{"compound": "CoSi2", "space_group": "Fm-3m", "system": "fluorite structure, equibiaxial tensile strain in the (111) plane, relaxed along the plane normal", "method": "DFT-r2SCAN", "remark": "past the first instability in r2SCAN", "lowest Christoffel eigenvalue ρv² over all propagation directions (6% biaxial strain) [GPa]": 7.7, "lowest Christoffel eigenvalue ρv² over all propagation directions (10% biaxial strain) [GPa]": -32.6, "lowest Christoffel eigenvalue ρv² over all propagation directions (16% biaxial strain) [GPa]": -148.9}
{"compound": "SiH4* + Cl* → SiH3* + HCl* on Si-terminated RhSi(011) (MnP-type, b < a < c)", "method": "RPBE//rev-vdW-DF2", "activation energy relative to the separately adsorbed reactants [eV]": 1.44}
{"compound": "clean ruthenium (0001) surface", "system": "reaction RuCp2 → C10H9Ru* + H* (by C-H scission; RuCp2 = bis(cyclopentadienyl)ruthenium) at a full inhibitor layer of 3-hexyne (bound by hexyne → C6H9* + ½ H2; 3.2 per nm²), lateral cell area 1.57 nm², under 10 Pa of gas", "method": "transition-state theory on optB88-vdW//r2SCAN+rVV10", "remark": "not checked against measurements; a higher saddle may lie on the way; the inhibitors move aside, over an unknown barrier; with estimated vibrations", "Arrhenius activation energy at 250 °C, relative to the adsorbed state [eV]": 2.89, "common logarithm of the forward reaction rate coefficient (per second, from the adsorbed state) at 250 °C": -15.8, "log10 of the backward rate constant (s⁻¹) at 250 °C": 5.9, "decadic logarithm of the reaction probability per incident molecule at 250 °C": -25.6}
{"compound": "Si(001)/Si2N2O system", "system": "Si dangling bond (backed by three Si, a centre of the Pb family) near the interface, 0.8 Å into the Si from interface 1, total charge 0, reaction: Si-H + HF → Si-F + H2", "method": "HISS", "remark": "one path at one site in one model; an end point may not be fully relaxed; more than one step, with one saddle converged; not checked against measurements", "reverse energy barrier [eV]": 1.41}
{"compound": "antipolar Pbca-ZrO2 with 6.25% of the host cations replaced by germanium", "system": "coherent with the (001) plane of the polar phase at +2% biaxial strain, in its own most stable orientation, one SQS supercell (Zr30Ge2O64)", "method": "HSE06 on r2SCAN+rVV10 geometries", "remark": "not checked against measurements", "highest occupied energy level vs. that of the ferroelectric Pca2_1 film, aligned on the anions [eV]": 0.19, "CBM relative to the polar Pca21 film's CBM, anion-aligned [eV]": -0.57}
{"compound": "gas-phase dissociative ionization e⁻ + Rh(MeCp)(C2H4)2 → Rh(MeCp)(C2H4)⁺ + C2H4 + 2 e⁻", "method": "PBE0-D3(BJ)//ωB97X-D3(BJ)", "remark": "not checked against measurements", "thermodynamic energy threshold E_thr at 0 K [eV]": 8.13}
{"compound": "β-Si3N4", "space_group": "P63/m", "system": "interstitial Ta (Ta_i), charge -2, spin 1/2, about C1 symmetry, nucleus: Si with 4 N at 1.83 to 1.93 Å, 2.85 Å from the atom with the most spin", "method": "DFT-HSE06", "remark": "a lower, rearranged state exists", "site spin magnetisation (Voronoi-cell integration) [electrons]": 0.010, "local s-channel spin population (PAW-sphere projection) [electrons]": -0.004, "p-orbital spin population in the atom's PAW sphere [electrons]": -0.002, "Nd↑ − Nd↓ in the atom's PAW sphere [electrons]": 0.001}
{"compound": "amorphous In-Ga-Zn oxide (In:Ga:Zn = 1:1:2)", "system": "90 O atoms, defect-free, quenched sample 3", "method": "r2SCAN with semicore states", "remark": "such values missed their lab check; a learned potential made the glass", "avg. ¹⁷O QCC magnitude (C_Q, all sites) [MHz]": 3.29, "magnitude of the ¹⁷O quadrupole coupling constant C_Q averaged over the 35 atoms with 3 metal nearest neighbors [MHz]": 4.46, "magnitude of the ¹⁷O quadrupole coupling constant C_Q averaged over the 55 atoms with 4 metal nearest neighbors [MHz]": 2.54}
{"compound": "Ru2Si", "space_group": "Pnma", "system": "vacancies created by randomly removing Si atoms, 19% of Si sites, equivalent to 6.2 per 100 total lattice sites", "method": "DFT-PBEsol", "remark": "many defects may have changed form on relaxing; a cell changed shape, which a film might not allow; not fully relaxed", "Fermi-level DOS per atom [states/(eV atom)]": 0.89}
{"compound": "supported Cu_2 cluster on a graphene sheet", "system": "lowest-energy structure found, unreacted with the surface", "method": "DFT-PBEsol", "remark": "the same calculation in r2SCAN+rVV10 missed its lab check", "average adatom–adatom binding energy per atom of the cluster, isolated-adatom reference (positive = attractive) [eV]": 1.13, "detachment energy of one atom to an isolated adatom [eV]": 2.27, "formation energy per atom with respect to bulk metal [eV]": 2.39, "average energy per atom needed to remove all atoms of the cluster from the surface to vacuum as free atoms [eV]": 1.68}
{"compound": "the gas-phase dissociative ionization e⁻ + RhOBr → RhO⁺ + Br + 2 e⁻", "method": "B2GP-PLYP-D3(BJ)//ωB97X-D3(BJ)", "remark": "not checked against measurements", "thermodynamic energy threshold E_thr at 0 K [eV]": 11.52}
{"compound": "reactant complex of the gas-phase reaction Al(CH3CH(CH3)O)(CH3)2 + cyclo[NHSiH2NHSiH2] → Al(cyclo[NSiH2NHSiH2])(CH3)2 + CH3CH(CH3)OH", "system": "singlet; second reactant: a molecular model of a silazane ring of two Si; surface modeled: silicon nitride", "method": "PBE0-D3(BJ)//ωB97X-D3(BJ)", "remark": "not checked against measurements; a structure keeps a stray imaginary mode", "enthalpy minus the summed enthalpies of the isolated reactants, all at 298 K [kJ/mol]": -94.2}